the reaction SiH2Cl2* → SiH2Cl* + Cl* on Cu(111) | harmonic transition-state theory on rev-vdW-DF2 (remark: this method missed its lab check on barriers) | log10 k_f(200 °C) in s⁻¹ 8.3 | log10 k_f(300 °C) in s⁻¹ 9.1 | log10 k_f(400 °C) in s⁻¹ 9.7 | log10(k_rev/s⁻¹) at 300 °C, per site at unit coverages 5.1 | reactive sticking coefficient at 300 °C (log10) -3.4
the reaction CH3C(O)NCH* + O* → CH3C(O)NC* + OH* on Ir(111) | harmonic transition-state theory on optB88-vdW//rev-vdW-DF2 (remark: the same calculation in rev-vdW-DF2 missed its lab check on barriers) | log₁₀(k_1/s⁻¹), forward step, per site with θ = 1 for each adsorbed reactant, T = 200 °C 0.5 | log₁₀(k_1/s⁻¹), forward step, per site with θ = 1 for each adsorbed reactant, T = 300 °C 2.8 | log₁₀(k_1/s⁻¹), forward step, per site with θ = 1 for each adsorbed reactant, T = 400 °C 4.5 | log10(k_rev/s⁻¹) at 300 °C, per site at unit coverages 1.7
the reaction SiFCH3* → CH3* + SiF* on Co/Si-terminated CoSi(100) | harmonic transition-state theory on optB88-vdW//rev-vdW-DF2 (remark: the same calculation in rev-vdW-DF2 missed its lab check on barriers) | log10 k_f(200 °C) in s⁻¹ 1.2 | log10 k_f(300 °C) in s⁻¹ 3.0 | log10 k_f(400 °C) in s⁻¹ 4.3 | log10(k_rev/s⁻¹) at 300 °C, per site at unit coverages 8.6
the reaction NiCl2* + Si* → NiCl* + SiCl* on Ni-terminated δ-Ni2Si(100) (axes b < a < c) | harmonic transition-state theory on RPBE//rev-vdW-DF2 (remark: the surface itself rearranges; the saddle is only one stage's, and another may be higher; DFT didn't follow the whole path) | log₁₀(k_1/s⁻¹), forward step, per site with θ = 1 for each adsorbed reactant, T = 200 °C 9.3 | log₁₀(k_1/s⁻¹), forward step, per site with θ = 1 for each adsorbed reactant, T = 300 °C 9.9 | log₁₀(k_1/s⁻¹), forward step, per site with θ = 1 for each adsorbed reactant, T = 400 °C 10.3
*MoO2Br2 → *MoOBr2 + *O on NH*-precovered Mo(110), 10.7 NH* nm⁻², 1.12 nm² cell | harmonic transition-state theory on r2SCAN+rVV10//rev-vdW-DF2 (remark: the same calculation in rev-vdW-DF2 missed its lab check on clean surfaces' barriers; the layer rearranges into a higher form than its reference, and a lower one may exist; no saddle, and the path may rise further; may be too fast, as any rise to the separated fragments isn't counted) | log10 k_f(200 °C) in s⁻¹ 8.6 | log10 k_f(300 °C) in s⁻¹ 9.3 | log10 k_f(400 °C) in s⁻¹ 9.7 | base-10 logarithm of the reaction probability per incident gas molecule at 300 °C, if not blocked by the layer 0.0
reaction Rh(cod)(Cp)* → Rh(Cp)* + cod* on Rh(111) precovered with 3.8 NH per nm², 1.57 nm² cell, cod: 1,5-cyclooctadiene | harmonic transition-state theory on optB88-vdW//rev-vdW-DF2 (remark: the same calculation in rev-vdW-DF2 missed its lab check on clean surfaces' barriers; DFT didn't follow the whole path; may be too fast, as any rise to the separated fragments isn't counted) | log10 k_f(200 °C) in s⁻¹ -5.6 | log10 k_f(300 °C) in s⁻¹ -2.3 | log10 k_f(400 °C) in s⁻¹ 0.1 | base-10 logarithm of the reaction probability per incident gas molecule at 300 °C, if not blocked by the layer -10.0
CHCCHCCHCHO(ads) → CHCCHCCHCO(ads) + H(ads) on the Ru(0001) surface | harmonic transition-state theory on optB88-vdW//rev-vdW-DF2 (remark: the same calculation in rev-vdW-DF2 missed its lab check on barriers) | log10 k_f(200 °C) in s⁻¹ 12.8 | log10 k_f(300 °C) in s⁻¹ 12.9 | log10 k_f(400 °C) in s⁻¹ 12.9 | log10(k_rev/s⁻¹) at 300 °C, per site at unit coverages 8.4 | reactive sticking coefficient at 300 °C (log10) 0.0
elementary step CH2N* → CH2* + N* on the Ru/Si-terminated (110) surface of RuSi in the CsCl structure type | harmonic transition-state theory on optB88-vdW//rev-vdW-DF2 (remark: the same calculation in rev-vdW-DF2 missed its lab check on barriers) | log10 k_f(200 °C) in s⁻¹ -8.4 | log10 k_f(300 °C) in s⁻¹ -4.7 | log10 k_f(400 °C) in s⁻¹ -2.0 | log10(k_rev/s⁻¹) at 300 °C, per site at unit coverages 2.8
dissociation of adsorbed OH into adsorbed H and O on Al/Ni-terminated NiAl(110) | harmonic transition-state theory on optB88-vdW//rev-vdW-DF2 (remark: the same calculation in rev-vdW-DF2 missed its lab check on barriers) | log10 k_f(200 °C) in s⁻¹ 4.8 | log10 k_f(300 °C) in s⁻¹ 6.2 | log10 k_f(400 °C) in s⁻¹ 7.1 | log10(k_rev/s⁻¹) at 300 °C, per site at unit coverages 2.5
O atom transfer from adsorbed HCO to the Si-terminated (112) surface of tetragonal MoSi2, leaving CH* | harmonic transition-state theory on RPBE//rev-vdW-DF2 | log10 k_f(200 °C) in s⁻¹ 5.1 | log10 k_f(300 °C) in s⁻¹ 6.6 | log10 k_f(400 °C) in s⁻¹ 7.6
reaction Ti(N(CH3)2)2(NH2)Cl* → Ti(N(CH3)2)2(HCl)(NH)* on N/Ti-terminated TiN(100) | harmonic transition-state theory on r2SCAN+rVV10//rev-vdW-DF2 (remark: the same calculation in rev-vdW-DF2 missed its lab check on barriers) | log10 k_f(200 °C) in s⁻¹ -12.1 | log10 k_f(300 °C) in s⁻¹ -7.3 | log10 k_f(400 °C) in s⁻¹ -3.8 | log₁₀ of the backward rate constant k_b (s⁻¹) at 300 °C 12.9
the reaction Mo(NH)(PF3)* → Mo(NH)* + PF3* on Mo/N-terminated β-Mo2N(001) | harmonic transition-state theory on rev-vdW-DF2 (remark: this method missed its lab check on barriers; an earlier saddle may be higher; no saddle was found on the path; further bonds break past the saddle) | log10 k_f(200 °C) in s⁻¹ 6.7 | log10 k_f(300 °C) in s⁻¹ 8.0 | log10 k_f(400 °C) in s⁻¹ 8.9